First-principles data

Task: estimate the RPBE ΔSCF on r2SCAN+rVV10 geometries result for an Al atom (bonded to 2 C and Cl, and to N of the surface) of intact adsorbed AlMe2Cl on clean c-TaN(100) with a distorted structure (surface coverage 0.65 nm⁻²) (remark: not checked against measurements; the thin slab distorts; the surface is metastable, as it has a lower form; the slab is probably too thin, so it may be 0.4 eV off).
Answer: vacuum-referenced Al 2p3/2 BE shift (adsorbate-free substrate's work function added) from the vapor-phase Me2AlCl value for Al with bonds to 2 C and Cl -3.00 eV

Q: What does r2SCAN ΔSCF on r2SCAN+rVV10 geometries give for an S atom (in F3S; bonded to 3 F, and to O of the surface) of reacted SF4 (split into F3S (on O) and F (on Hf)) on monoclinic HfO₂(1̄11) hydroxylated to 2.3 bridged and 2.3 terminal OH groups/nm² (surface coverage 0.76 nm⁻²) (remark: its lab check passed, but had no case like this; other products may be lower; less sure, as electrons probably drifted into a level that the hole pulls down)?
A: The S 2p3/2 binding energy (referenced to the vacuum level of the adsorbate-free surface, calibrated to one measured line) is 174.27 eV.

Task: estimate the PBEsol ΔSCF on r2SCAN+rVV10 geometries result for a surface Ir atom (bonded to 9 Ir, and to Si of the adsorbate; 0.1 Å above the adsorbate-free surface's top heavy atom; one of 2 alike) beside intact adsorbed SiCl2 on pristine iridium (111) substrate (surface coverage 0.98 nm⁻²) (remark: its lab check passed, but had no case like this; at best metastable, as a reacted form is lower).
Answer: binding energy of the Ir 4f7/2 photoemission line (zero at the Fermi level, calibrated using one measured line) 60.43 eV and Ir 4f7/2 BE shift from the substrate signal -0.38 eV

Q: What does HISS give for V_O + S near the interface of a-Al₂O₃ on a-InGaZn₄O₇ (0.2 Å from interface 1 on the amorphous Al₂O₃ side) (remark: one site in one model; a nearby site is lower; a lower state of another sort isn't counted; a lower structure may be missing; the passivant doesn't stay bonded at the defect; includes a wider rearrangement of the stack; not checked against measurements)?
A: The binding energy of S relative to a free S atom (positive if bound), Fermi level at the VBM of amorphous InGaZn₄O₇ is 10.11 eV and the S binding energy with E_F at midgap of a-InGaZn₄O₇ (free-atom reference, positive = bound) is 3.32 eV.

Task: estimate the PBEsol on HSE06 geometries result for a hafnium–yttrium defect pair (Hf_Al–Y_Al) in wurtzite AlN (charge 0, spin 1/2, about C1 symmetry, nucleus: Al with 4 N at 1.86 to 1.90 Å, 3.14 Å from the atom with the most spin).
Answer: ²⁷Al C_Q -3.59 MHz and net unpaired spin inside the atomic Voronoi polyhedron 0.006 electrons

Task: estimate the RPBE//rev-vdW-DF2 result for Ni(CH₂CHCH₂)₂* → Ni(CH₂CHCH₂)(CH₂CHCH)* + H* on δ-Ni₂Si(100) (axes b < a < c), Ni termination, 22.9 Ni per nm² precoverage (periodic surface cell of 1.05 square nanometres) (remark: close to its periodic image, so may depend on the cell's size; an adsorbed state may be short-lived; the program warned about an electronic state).
Answer: E_TS − E_IS, with the adsorbed reactant as initial state 0.70 eV

Task: estimate the transition-state theory on HSE06-D3(BJ)//r2SCAN+rVV10 result for the etch step (*O)SiF3 + Cl2(g) → *OCl + SiClF3(g) (Cl2 breaking the last Si-O back bond; once the site has reacted with 1 HF) on SiO₂ (amorphous, OH surface density 4.1/nm²) (at the silicon atom originally bound to fluorine at 1.56, 1.57 and 1.58 Å and to oxygen at 1.59 Å, with the 1.59 Å bond being cleaved, 1.45 nm² slab model) (remark: r2SCAN+rVV10 missed its lab check on barriers; a lower path may exist; one patch of a glass that a learned potential made; one site of one small amorphous model; the surface is metastable, as it has a lower form).
Answer: log10 of the reaction rate per free site in s⁻¹ from the gas phase at 1 Torr and 25 °C -56.0, log10 of the reaction rate per free site in s⁻¹ from the gas phase at 1 Torr and 250 °C -31.2, log10 of the reaction rate per free site in s⁻¹ from the gas phase at 1 Torr and 600 °C -17.8, log10 of the rate constant in s⁻¹ for reaction from the adsorbed state at 25 °C -51.3, log10 of the rate constant in s⁻¹ for reaction from the adsorbed state at 250 °C -24.3 and log10 of the rate constant in s⁻¹ for reaction from the adsorbed state at 600 °C -9.9

Task: estimate the HSE06 ΔSCF on r2SCAN geometries result for the O atom (of those within 4 Å) whose 1s level changes most at an O vacancy holding two H (charge 0) in In-Ga-Zn oxide (amorphous, 1:1:4 metal atomic ratio) (remark: not checked against measurements; a learned potential made the glass; some sites include a lasting rearrangement of the glass).
Answer: O 1s BE shift vs. the defect-free film's O mean (average of 6 sites) 0.09 eV, lowest O 1s core-level shift among 6 sites, relative to the mean O 1s binding energy of the defect-free film -0.39 eV, ΔBE(O 1s) relative to the O mean in the defect-free film (max of 6 sites) 0.63 eV and 1σ spread of the O 1s core-level binding-energy shift over 6 sites 0.39 eV

Task: estimate the LC-ωPBE-D3(BJ)/SMD//B3LYP-D4 result for the aqueous cleavage of the Si-N bond of Si(OPO(OH)2)(OH)2-NHSiH3 (a cluster model of nitride in phosphoric acid) by two HF (associative route in 1 M pre-associated etchant with 3 extra explicit solvent waters, an alternative to the lowest-lying route located) (remark: this method missed its lab check; ωB97M-V's Si-N barriers are far below those from measured etch rates).
Answer: ΔG‡(25 °C, largest rise from reactants or any earlier minimum) 28.2 kJ mol⁻¹

Q: What does RPBE + Boltzmann transport give for IrTa (space group Pmma) (remark: the same calculation in r2SCAN missed its lab check; the phonons aren't converged; the lattice has imaginary phonons at 295 K in one or more functionals; the mean free path is too short for Boltzmann transport to be reliable)?
A: The ρ_ph along the a axis at 673 K is 134 μΩ cm, the ρ_ph along the b axis at 673 K is 72.0 μΩ cm, the electron-phonon resistivity at 673 K along [001] is 77.4 μΩ cm and the ρ_ph,avg at 673 K (average over directions) is 87.4 μΩ cm.

Task: estimate the r2SCAN+rVV10//rev-vdW-DF2 result for the reaction Al(Cp)* → Al* + (Cp)* on Al/Cu-terminated θ-CuAl2(101) (remark: the same calculation in rev-vdW-DF2 missed its lab check).
Answer: E_TS − E_IS, with the adsorbed reactant as initial state 0.55 eV and saddle-point energy with respect to the gaseous reactant -1.45 eV

Q: What does ωB97M-V//ωB97X-D3(BJ) give for the protolytic elimination of HCl from Al(CH₃O)₂Cl + CH₃OH to form Al(CH₃O)₃ in the gas phase?
A: The heat of reaction ΔH at 298 K is 25.1 kJ mol⁻¹, the Gibbs free energy change for the reaction at 100 °C and 1 bar is 32.4 kJ mol⁻¹, the Gibbs free energy change for the reaction at 200 °C and 1 bar is 35.0 kJ mol⁻¹, the Gibbs free energy change for the reaction at 300 °C and 1 bar is 37.6 kJ mol⁻¹ and the Gibbs free energy change for the reaction at 400 °C and 1 bar is 40.1 kJ mol⁻¹.

Q: What does PBEsol give for rutile TiO2 with 2 In for Ti and 2 interstitial H in 8 formula units (lowest arrangement found, stress-free, space group Pm, the ideal rutile cell's axes a ≤ b, single domain at 0 K and fixed strain) (remark: the same calculation in r2SCAN+rVV10 missed its lab check; the cell is polar, so this may be a frozen ferroelectric's response; undoped rutile TiO2 comes out much too soft)?
A: The smallest principal static dielectric constant ε_s,min is 25.9, the middle eigenvalue of the static dielectric tensor is 56.1 and the ε_static (largest eigenvalue) is 130.

Task: estimate the r2SCAN molecular dynamics result for the recoil ejection of InF from the surface of a-InGaZnO₄, initially bare, after adding HF at 3.4 nm⁻² (13.99 eV kick of the InF group as a whole away from the surface along its normal, attached through 4 In-O bonds, In 1.92 Å below the topmost atom, 1.16 nm² cell at 0 K, one trajectory, fragment = kicked atoms with any co-departing ligands, minus dropped ones) (remark: a learned potential made the glass).
Answer: E_kin,n of the outgoing fragment at 11.8 fs 12.46 eV, E_kin,n of the outgoing fragment at 23.8 fs 10.42 eV, E_kin,n of the outgoing fragment at 37.3 fs 8.56 eV, E_kin,n of the outgoing fragment at 53.8 fs 6.38 eV, E_kin,n of the outgoing fragment at 70.3 fs 4.42 eV and E_kin,n of the outgoing fragment at 92.8 fs 3.01 eV

Q: What does r²SCAN give for a beryllium–vacancy defect pair (Be_Ga–V_O) in monoclinic Ga₂O₃ (-1 charge state, on the oxygen site coordinated by 3 Ga at 1.84 to 1.94 Å and the gallium site coordinated by 6 O at 1.94 to 2.07 Å) (remark: such values missed their lab check)?
A: The initial-state O 1s core-level binding-energy shift relative to the perfect crystal, averaged over 2 atoms 1.9 Å from the defect center is -0.30 eV, the initial-state O 1s core-level binding-energy shift relative to the perfect crystal, averaged over 2 atoms 2.5 Å from the defect center is -0.99 eV, the defect-induced change in the 1s binding energy of one oxygen atom 2.7 Å from the center of the defect (initial-state model, relative to the perfect crystal) is -0.40 eV, the initial-state O 1s core-level binding-energy shift relative to the perfect crystal, averaged over 2 atoms 3.1 Å from the defect center is -0.39 eV, the defect-induced change in the 1s binding energy of one oxygen atom 3.3 Å from the center of the defect (initial-state model, relative to the perfect crystal) is -0.24 eV and the initial-state O 1s core-level binding-energy shift relative to the perfect crystal, averaged over 2 atoms 3.7 Å from the defect center is -0.59 eV.

Task: estimate the ωB97X-D3(BJ) result for gaseous MoClI4.
Answer: μ_tot 0.85 D

Task: estimate the rev-vdW-DF2 result for CHNC(ads) → CH(ads) + CN(ads) on Pt(111) (remark: not checked against measurements).
Answer: energy change of the surface reaction, each species adsorbed on its own -0.40 eV

Q: What does r2SCAN+rVV10 give for a Hf atom (bonded to 4 O, and to 2 O of the surface) of intact adsorbed Hf(OMe)4 on surface-hydroxylated anatase TiO₂(001) (4.7 OH_t/nm²) (surface coverage 0.78 nm⁻²) (remark: the real surface's full reconstruction is left out)?
A: The shortest Hf–O bond length is 1.92 angstrom, the longest Hf–O bond length is 2.17 angstrom, the distance from Hf to the nearest surface O atom is 2.12 angstrom, the length of the longest bond from hafnium to surface oxygen is 2.18 angstrom and the vertical offset Δz from the highest non-H atom of the pre-adsorption surface is 0.3 angstrom.

Q: What does DLPNO-CCSD(T)/CBS//B3LYP-D4 plus ωB97M-V/SMD solvation give for the aqueous cleavage of the Si-Si bond of Si(SiH3)F2-SiH3 (a cluster model of silicon) by OH⁻ (1 further explicit water, etchant at 1 mol/L, an alternative to the lowest path found, associative path) (remark: this method missed its lab check; rough, as a constrained structure stands in for a saddle; with so few waters the barrier may be far off)?
A: The ΔG‡(25 °C, largest rise from reactants or any earlier minimum) is 44.0 kJ mol⁻¹.

Task: estimate the rev-vdW-DF2 result for CH₃CH₂OH adsorbed on the (0001) surface of ruthenium precovered with 0.6 p-cymene per nm² (1.59 nm² cell, cymene: p-cymene).
Answer: d(O_ads–Ru_surf), shortest 2.30 angstrom, maximum C-H bond length within the adsorbate 1.11 angstrom, intra-adsorbate C–C bond length 1.51 angstrom, adsorbate C–O bond length 1.46 angstrom and adsorbate O–H bond length 0.99 angstrom

Q: What does r2SCAN+rVV10 give for a Pca2_1 Hf₀.₅Zr₀.₅O₂ (101) slab in vacuum (8 cation layers) (polar axis along c, alternating Hf and Zr planes, 3 NH₃ adsorbed per 37 Å² surface cell on each side) (remark: not checked against measurements)?
A: The E(parent bulk) − E(monoclinic P21/c bulk) is 38.7 meV per cation.

Q: What does r²SCAN give for an oxygen–hydrogen defect pair (O_P–Hᵢ) in cubic GaP (charge +2, Cs symmetry, local vibrational mode: the 3rd highest of 4, a bend or wag of H across its bond to O)?
A: The harmonic wavenumber is 601 cm^-1, the harmonic vibrational frequency (64-site supercell, single k-point) is 602 cm^-1, the harmonic frequency with the defect's H replaced by D is 458 cm^-1 and the harmonic wavenumber after ¹⁶O → ¹⁸O isotopic substitution of the defect's oxygen is 597 cm^-1.

Task: estimate the rev-vdW-DF2 result for the reaction Hf(N(CH3)2)CpN* → Hf(N(CH3)2)(Cp)* + N* on Hf/N-terminated HfN(100) (remark: this method puts whole depositions too far uphill).
Answer: energy change of the surface reaction, each species adsorbed on its own 2.30 eV

Q: What does ωB97M-V/SMD//B3LYP-D4 give for aqueous-phase oxidation of the Ge-Ge bond of Ge(OH)₃-GeH₃ (Ge cluster model) by PAA + HF (3 additional explicit solvent waters, etchant standard state 1 mol/L, etchant pieces together from the start, non-lowest alternative, multistep oxidation) (remark: this method missed its lab check; probably too high, as this functional overestimates saddles with a long O-O bond; ωB97M-V's barriers for Ge and SiGe are far above those from measured etch rates)?
A: The ΔG‡(25 °C, largest rise from reactants or any earlier minimum) is 106.4 kJ mol⁻¹.